r2SCAN meta-GGA run on amorphous InGaZnO4 of low density (4.75 g/cm³), Ga atom (neighbours O at 1.86, 1.86 and 1.89 Å; H at 1.57 Å; nearest metal In at 2.97 Å; 1.57 Å from the defect) at an O vacancy holding one H (charge +1; as H on metal; the missing O was bonded to 2 In and 1 Ga; nearest metals Ga at 1.7 Å, In at 2.1 Å, Zn at 3.3 Å, In at 3.4 Å and In at 3.6 Å) (remark: such values missed their lab check; a learned potential made the glass; includes a lasting rearrangement of the glass) finished: nuclear quadrupole coupling constant C_Q of ⁷¹Ga = -17.9 MHz, asymmetry parameter of the nuclear quadrupole interaction = 0.32